First-principles data

r2SCAN gives Ce on Si's site in β-Si3N4 in P63/m (remark: the spin is unsure) a local moment on the Ce atom (charge -2, in its PAW sphere) of 1.40 μB.